{"compound": "Mg3Zn5O8", "space_group": "No. 156", "system": "P3m1 chemical order, 38% hetero-pairs", "method": "PBE+D3(BJ)", "remark": "doubtful: it includes the strain energy of another functional's geometry", "E_rel (reference: P3m1 ordering, 12% unlike pairs) [meV per atom]": -2.973}